Computed values

formula, symmetry, functional, result
PbSn3Br8, R-3m, r²SCAN+rVV10, electron mass (in the ab plane) 0.34 m_e; electron mass (along c) 2.5 m_e
NaFeN, P21/c, DFT-r2SCAN, electron mass (along b) 0.86 m_e; electron mass (at 2° from a) 1.2 m_e; electron mass (at 2° from the normal to the ab plane) 5.7 m_e
thortveitite-type indium disilicate, -, DFT-r2SCAN, electron mass (along b) 0.37 m_e; electron mass (at 16° from the normal to the bc plane) 0.37 m_e; electron mass (at 16° from c) 0.43 m_e
Sm3NiAlS7, P63, DFT-r2SCAN, electron mass (in the ab plane) 6.5 m_e; electron mass (along c) 4.1 m_e
Na2SrMg(PO4)2, P21/c, DFT-r2SCAN, electron mass (at 5° from the normal to the bc plane) 0.46 m_e; electron mass (across that direction) 0.49 m_e
Ho2CuGe4O12, P-1, DFT-r2SCAN, electron mass (at 13° from [1−10]) 4.3 m_e; electron mass (at 6° from the normal to the ab plane) 10 m_e; electron mass (at 10° from [110]) 33 m_e
C10H15Br2Cl3O, P21, r²SCAN+rVV10, electron mass (along a) 2.2 m_e; electron mass (along b) 9.1 m_e
lithium iron silicate, P21/c, r²SCAN+U, electron mass (at 5° from c) 0.70 m_e; electron mass (along b) 0.75 m_e; electron mass (at 5° from the normal to the bc plane) 0.93 m_e
Ba3Pr2UAs6, C2/m, r²SCAN+rVV10, electron mass (along b) 11 m_e; electron mass (at 3° from a) 13 m_e; electron mass (at 3° from the normal to the ab plane) 20 m_e
BeAl2S4, I-4, DFT-r2SCAN, electron mass (in the ab plane) 0.34 m_e; electron mass (along c) 0.66 m_e
Ca5Y3Mn3Ti5O24, P1, r²SCAN+U, electron mass (at 8° from [110]) 1.2 m_e; electron mass (at 10° from [1−10]) 2.4 m_e; electron mass (along c) 12 m_e
FrK2Sc(PO4)2, P-3m1, DFT-r2SCAN, electron mass (in the ab plane) 1.3 m_e; electron mass (along c) 5.4 m_e